- 4H-SiC (P63mc), interstitial C next to interstitial O, net spin 0 μB at charge +2 and 1 μB at charge +1: r²SCAN (remark: such values missed their lab check) E_rel (q = +2, from the q = +1 geometry) 0.40 eV, S (q = +2, from the q = +1 geometry) 5.1, effective phonon energy at charge +2, +2/+1 configuration coordinate 72 meV, E_rel (q = +1, from the q = +2 geometry) 0.40 eV, S (q = +1, from the q = +2 geometry) 5.0, effective phonon energy at charge +1, +2/+1 configuration coordinate 72 meV
- bulk BAs (F-43m) in which C substitutes for 6.25% of the As (N_C = 2.3×10²¹ cm⁻³), regularly spaced neutral dopants, constrained to the pristine r2SCAN cell, no SO coupling: r²SCAN (remark: not checked against measurements) VBM shift upon doping, with host-core alignment 0.118 eV, unfolded spectral weight of the valence band maximum 95 %, projection of the VBM state onto C 3.7 %, energy shift of the bottom of the conduction band on doping, with the cores of the host atoms lined up 0.123 eV, unfolded spectral weight of the conduction band minimum 98 %, atom-projected weight of C at the conduction band edge EC 0.6 %
- HfN (Fm-3m), in tension along [110], other stresses relaxed: GGA-PBEsol (remark: not checked against measurements; in r2SCAN an instability sets in before the peak) critical engineering strain εc at peak tensile stress 35 %
- non-crystalline In-Ga oxide of metal composition In:Ga = 1:2, In atom (bonded to 6 O; 3.31 Å from the defect) at interstitial H (charge -1; as a hydroxyl; nearest metals Ga at 2.3 Å, Ga at 2.5 Å, In at 2.5 Å, Ga at 2.9 Å and In at 3.0 Å): r²SCAN (remark: not checked against measurements; a learned potential made the glass; metals trap two of the electrons, and in HSE06 such forms are almost never as stable as charge +1; includes a lasting rearrangement of the glass; without the cell's charged background, about 0.2 eV higher per unit of positive charge; with the core hole its sign may differ) In 1s XPS binding energy shift (initial-state approximation) referenced to the mean of all In sites in the defect-free film -0.37 eV, initial-state contribution to the In 1s binding energy shift, referenced to the same atom with no defect present 0.28 eV
- bond scission in CCHC* to give CHC* and a carbon adatom on Rh(111) with a pre-existing nitrogen adlayer of 6.0 atoms per nm², lateral cell area: 1.01 nm²: r2SCAN+rVV10//rev-vdW-DF2 (remark: the same calculation in rev-vdW-DF2 missed its lab check on clean surfaces' barriers; the layer has a lower arrangement that the search missed; the slab's lower magnetic state isn't used) activation energy from the adsorbed reactant 1.60 eV, activation barrier for the back reaction starting from separately adsorbed products 0.95 eV, change in apparent activation energy relative to the clean surface, both measured from the gas phase 1.41 eV
- magnesium oxide (MgO), Ti_Mg–V_Mg pair, charge -2, spin 1, about C2v symmetry, nucleus: O with 5 Mg at 2.02 to 2.11 Å and 1 Ti at 2.20 Å, 2.2 Å from the atom with the most spin, mean of 2 alike: PBEsol on HSE06 geometries isotropic ¹⁷O hyperfine constant A_iso 1.03 MHz, anisotropic part b of the ¹⁷O hyperfine interaction (A∥ = a_iso + 2b) 1.85 MHz, quadrupolar coupling constant χ of oxygen-17 -0.48 MHz, Voronoi spin population of the atom 0.061 electrons
- zircon-type ZrSiO4, Al_Si–Al_Si pair, charge -1, spin 1/2, about Cs symmetry, nucleus: Al with 4 O at 1.73 Å, part of the defect, 3.3 Å from the atom with the most spin: DD-PBE0 on HSE06 geometries (remark: this charge is never the stable one; the isotropic part lacks core polarization) ²⁷Al Fermi contact coupling A_iso -2.52 MHz, ²⁷Al dipolar hyperfine coupling b (A∥ = a_iso + 2b) 0.42 MHz
- RuSi (Pm-3m), Co migration by the vacancy mechanism, on Si's site, paired with a vacancy of Si, rich limits set by the pure elements or spontaneous vacancies, ignoring other compounds: optB86b-vdW on r2SCAN geometries (remark: the same calculation in r2SCAN missed its lab check; a structure wasn't relaxed in its final electronic state; may not be converged with the cell's size; diffusion in real samples may be far faster) activation energy of diffusion with equilibrium vacancies, Ru-rich 2.93 eV, activation energy of diffusion with equilibrium vacancies, Si-rich 3.54 eV
- AlN(10-10) fully covered by NH2 on the top Al sites and H on the top N sites, one per site, reaction N-H* + AlHMe2 → N-AlMe2* + H2 (first ligand exchange), lateral cell area of 0.93 nm²: ωB97M-V//r2SCAN+rVV10 (remark: r2SCAN+rVV10 missed its lab check on barriers) energy barrier measured from the adsorbed state 0.99 eV, transition state energy with respect to the isolated reactants -0.71 eV, back-reaction barrier (largest minimum-to-saddle climb) 0.24 eV
- Ir (Fm-3m), cleavage through a sheet of Ga on Ir sites in the (111) plane, 3.91 Ga per nm² or 1 per 4 primitive cells of the plane, neutral cell, cut between atomic planes 2.22 Å apart: r2SCAN+rVV10 on r2SCAN geometries (remark: not checked against measurements) Griffith work of fracture after relaxation (both fracture surfaces together) 5.51 J/m2
- Ni (Fm-3m), free-standing 1.84 nm thick (110) film, 15 atomic layers, 300 K, current along [001]: RPBE on rescaled PBEsol geometries (remark: not checked against measurements) ballistic conductance per unit width at E − EF = -0.2 eV 24.6 G₀/nm, ballistic conductance per unit width at E − EF = -0.1 eV 27.7 G₀/nm, ballistic conductance per unit width at E − EF = +0.1 eV 33.5 G₀/nm, ballistic conductance per unit width at E − EF = +0.2 eV 28.5 G₀/nm
- bixbyite Y2O3(111) hydroxylated to 3.1 bridging OH groups per nm², band of the rock of CH3 bonded to Si (mixed with the antisymmetric Si-C stretch of CH3 bonded to Si; the 2nd highest in wavenumber of 3 such; 2 modes per cell) at the reacting site after the step O-H* + SiMe3(NMe2) → O-SiMe3* + HNMe2, A_cell = 1.9 nm²: r2SCAN+rVV10 (remark: the product may have lower forms) weight of the assigned motion in the band 65 %
- bare NiAl (110) substrate, Cl atom (bonded to W, and to Ni of the surface) of intact adsorbed WCl6, θ = 1.08 nm⁻²: r2SCAN ΔSCF on r2SCAN+rVV10 geometries (remark: its lab check passed, but had no case like this; partly dissociated, with a bond stretched by over 18%; may be in another magnetic state; at best metastable, as a reacted form is lower) Cl 2p3/2 core-level binding energy relative to EF (calibrated against one experimental peak) 198.82 eV
- gaseous GaCl3(NH3), name: amminetrichlorogallium: G0W0@ωB97X-D3(BJ)//ωB97X-D3(BJ) (remark: not checked against measurements) BE of occupied level 2 (levels counted from the highest, degeneracies grouped) 11.6 eV, BE of occupied level 3 (levels counted from the highest, degeneracies grouped) 11.7 eV, BE of occupied level 4 (levels counted from the highest, degeneracies grouped) 13.0 eV, BE of occupied level 5 (levels counted from the highest, degeneracies grouped) 13.9 eV, BE of occupied level 6 (levels counted from the highest, degeneracies grouped) 16.6 eV, BE of occupied level 7 (levels counted from the highest, degeneracies grouped) 19.4 eV
- shorted thin-film capacitor of wurtzite-structured Zn0.67Mg0.33O(0001) with N-terminated ZrN(111) as top and bottom electrodes, tFE = 8 cation layers, ordered alloy (minority-cation zigzag chains), B1-ZrN strained to match the FE, single domain, abrupt electrode/FE interfaces: RPBE on r2SCAN+rVV10 geometries (remark: the same calculation in HSE06 missed its lab check; an electrode reconstructed; a band edge is near the Fermi level in r2SCAN+rVV10, so carriers may spill into the film) Schottky barrier for electrons ΦBn (P away from the contact) 0.70 eV, electron Schottky barrier height with polarization pointing toward the interface 0.13 eV, hole Schottky barrier height with polarization pointing away from the interface 1.15 eV, Schottky barrier for holes ΦBp (P toward the contact) 1.72 eV
- amorphous In-Ga-Zn oxide (In:Ga:Zn = 5:1:6), Zn atom (bonded to 4 O; 3.28 Å from the defect) at an O vacancy holding one H (charge -1; as H on metal; the missing O was bonded to 4 Zn; nearest metals Zn at 1.8 Å, Zn at 1.9 Å, Zn at 2.1 Å, Zn at 2.1 Å and Ga at 3.5 Å): LAK on r2SCAN geometries (remark: such values missed their lab check; a learned potential made the glass; it may ionize in a larger cell; metals trap two of the electrons, and in HSE06 such forms are almost never as stable as charge +1) ⁶⁷Zn quadrupole coupling C_Q (eQV_zz/h) 21.4 MHz
- bare Au(111), ordered monolayer of the sulfonic acid C6H6O3S (R-SO3H → RSO3* + ½ H2, R = phenyl), 3.43 molecules per nm², 1 per cell: rev-vdW-DF2 (remark: this kind of calculation missed its lab check; such tilts were far too large; without the herringbone reconstruction) chain tilt with respect to the substrate normal 1 degrees
- BiSbTe3 (P2/m), Cu_Bi, atomically ordered alloy: HSE (remark: a further charge may be stable; this method missed its lab check) highest stable defect charge state 0.00 e, lowest stable defect charge state -2 e
- AlF3⁺ + THF + 2 e⁻ channel of gas-phase electron-impact ionization of AlF3(thf), thf: tetrahydrofuran: CCSD(T)//ωB97X-D3(BJ) (remark: not checked against measurements) 0 K thermochemical threshold energy 16.25 eV
- (Ba,Mo)-codoped HfO2 in the non-polar Pbcn phase, with Ba on 6.25% and Mo on 6.25% of cation sites, 0 GPa, Hf28Ba2Mo2O64 quasirandom supercell, single configuration: HSE06 on r2SCAN+rVV10 geometries (remark: not checked against measurements) HOMO energy relative to the polar Pca2_1 phase, anion-aligned -0.24 eV, ΔEC relative to the polar Pca21 phase (aligned at the anions) 0.22 eV
- uncoated TiN(100) substrate, ordered monolayer of the alkyne C12H5F17 (R-C≡CH → RCC* + ½ H2, R = 1H,1H,2H,2H-perfluorodecyl), 3.74 molecules/nm², 2 per cell: optB88-vdW on rev-vdW-DF2 geometries (remark: this kind of calculation missed its lab check; such changes were mostly too negative; noisy by about 0.05 eV) ΔWF upon coating 2.52 eV
- aqueous Zr–O cleavage reaction between NH2OH (reacting at its O site) and Zr(OH)3-OZr(OH)3 (a molecular model of ZrO2), 3 extra explicit H2O, [etchant] = 1 M, incoming ligand coordinates to the metal first: ωB97M-V/C-PCM//B3LYP-D4 (remark: this method missed its lab check; the metal has fewer neighbors than in many solids, so may react far more easily than its film; the metal may hold too few waters; ωB97M-V's barriers on metals are below measured ones; forms with a further bridge, which can be much lower, were left out) Gibbs free energy barrier at 25 °C (largest rise from the reactants or any preceding minimum) 65.1 kJ mol⁻¹, log10 of the reaction rate per bond in 1/s from the Eyring equation at 25 °C with 1 M etchant 1.4
- bare GaN (10-10) substrate, surface Ga atom (bonded to 3 N, and to C of the adsorbate; 0.1 Å below the adsorbate-free surface's top heavy atom) beside intact adsorbed acetylacetone (enol), θ = 1.01 nm⁻²: r2SCAN on r2SCAN+rVV10 geometries (remark: at best metastable, as a reacted form is lower) ground-state q_Bader(Ga) 1.54 e, final-state partial charge on Ga from Bader analysis, including the charge of the core hole 1.80 e
- polar orthorhombic (Pca21) ZrO2 with Tb on 12.5% of the cation sites and compensating vacancies on 3.12% of the O sites, stress-free, one quasi-random Zr28Tb4O62 cell: r2SCAN+rVV10 (remark: not checked against measurements; a more distorted form of the stress-free polar phase is lower) a-axis length 5.290 Å, cell length b 5.107 Å, lattice constant c 5.161 Å